Compound, Symmetry, System, Method, Remark, Result
Sc2FeC2, C2/m, -, PBEsol+DMFT, -, largest lasting moment of a d shell in the paramagnet 0.680 μB; largest instantaneous moment of a d shell 1.860 μB; mass enhancement of the quasiparticles 1.768
Lu3Ta2N5O2, I4/mmm, -, EV93, -, theoretical smallest direct gap 0.665 eV
Zr2RuPt3Si4, P-4m2, at 5 GPa, r2SCAN, -, change in volume -2.367 %
Hf8Ru3Au, P4/mmm, -, BLYP, doubtful: it includes the strain energy of another functional's geometry, formation energy -0.47 eV per atom
MnGa2S2Se2, P1, -, GW (G0W0@r2SCAN), -, theoretical band gap 3.02 eV
Cu2HgSiS2Te2, Fmm2, -, PBEsol, doubtful: the gap is so narrow that the bands may be crossed or inverted, theoretical smallest direct gap 0.112 eV
SnZnS2, P63mc, -, vdW-DF-cx, -, hole mass (harmonic mean over directions) 0.608 m_e
NbTa5Mo6, Immm, at 3 GPa, PET-MAD-S 1.6 (machine-learned potential), -, volume 16.5 Å³ per atom
beta-CuCNS, R3m, "+1.6% uniaxial strain along [11-20], other dimensions held", HSE06, -, mean distance to the nearest neighbour 1.477 Å; shortest distance from S to its first shell of neighbours 1.657 Å; longest distance from S to its first shell of neighbours 1.657 Å
CuAgAl2Te4, Aem2, -, MS2, doubtful: it includes the strain energy of another functional's geometry, formation energy -0.31 eV per atom
Pb7Bi2, P-31m, -2.4% biaxial strain in the (0001) plane, PET-OMAD-S (machine-learned potential), -, volume 29.4 Å³ per atom
HfTiMo2O10, P-1, +2.4% uniaxial strain along [001], PBEsol, -, electron effective mass 1.01 electron masses
LiNbO3-type ZnGeO3, R3c, -0.8% biaxial strain in the (11-20) plane, TASK, -, theoretical smallest direct gap 3.178 eV
IrMgIn3, Pm-3m, -, r2SCAN, -, density 6.755 g/cm³; mean distance to the nearest neighbour 2.797 Å; lattice constant a 5.166 Å; mean distance from the Ir site to its 6 nearest neighbours 2.583 Å
ScCo2Ga4, R-3m, -, PBEsol, without LO-TO splitting, highest zone-center phonon 299 cm⁻¹
C13H6F3I2N, P212121, at 6 GPa, LDA, -, hole mass (harmonic mean over directions) 1.089 m_e
InGaCl6, C2, -, rev-vdW-DF2, without LO-TO splitting, highest zone-center phonon 288 cm⁻¹
InAsS2, C2/m, -, PET-OMat-S (machine-learned potential), -, shear modulus (Hill average) 15.66 GPa; Young's modulus (Hill average) 40.37 GPa; Poisson's ratio (Hill average) 0.289; longitudinal speed of sound in a polycrystal 3.630 km/s; transverse speed of sound in a polycrystal 1.977 km/s; elastic Debye temperature 220.8 K
Ga6PAs5, C2, +1% uniaxial strain along [100], HSE06, -, electron effective mass 0.07 electron masses
MoCo3Si5, I-4m2, -, HSE06, -, theoretical band gap 0.00 eV
Bi2InS4I, C2/m, -, r2SCAN, -, electron effective mass 0.37 electron masses
La2Pd2Ag, Cmmm, -3% biaxial strain in the (001) plane, SCAN, -, density of states within about 0.2 eV of the Fermi level 0.650 states/eV per atom
PdNi8CuSn2, P3m1, -, PBEsol, -, density of states within about 0.4 eV of the Fermi level 1.226 states/eV per atom
Ta2Pd, I4/mcm, on the lattice of Ta2Ni, r2SCAN, -, density of states within about 0.2 eV of the Fermi level 0.850 states/eV per atom
Ga2SiO5, Pnma, at 9 GPa, GFN1-xTB (tight binding), -, volume 11.3 Å³ per atom
Cu3TeS3F, R3m, -, sX-LDA, -, theoretical band gap 1.81 eV
Y2WMoSi2C, Cm, -, LDA, doubtful: it includes the strain energy of another functional's geometry, formation energy -0.64 eV per atom
HgMg7S6Se2, P3m1, -, HLE16, -, theoretical smallest direct gap 2.422 eV
C6H2Cl2O4, P21/c, at 6 GPa, DSH, -, theoretical smallest direct gap 2.472 eV
CdCr2Te4, Fd-3m, -, PBEsol, -, formation energy -0.19 eV per atom
C8H6BrN3O2, P-1, -, rVV10, -, theoretical band gap 2.68 eV
CsY5S8, C2/m, -3.6% biaxial strain in the (001) plane, TASK, -, theoretical smallest direct gap 3.241 eV